DFT results

formula & space group & system & method & result \\
\hline
cubic MgCdAl$_{4}$S$_{8}$ (magnesium cadmium aluminum sulfide) & F$\bar{4}$3m & - & DFT (PBE) & volume 19.5 Å^3/atom \\
half-Heusler MnPtSb & - & neutral vacant Mn site ($\mathrm{Va_{Mn}}$), 24-atom cell, from the pure elements & DFT (PBE) & formation energy 0.86 eV \\